Calculated properties

At the HSE06 level, an As vacancy with added F near the interface of Al2O3 on As-terminated In0.5Ga0.5As(001) (1.1 Å into the In0.5Ga0.5As from interface 1, the upper As-terminated (001) face of In0.5Ga0.5As against Al2O3) (remark: one site in one model; one charge is only metastable; this method missed its lab check) shows an E(+2/+1) − EV, with EV of In0.5Ga0.5As of 0.73 eV.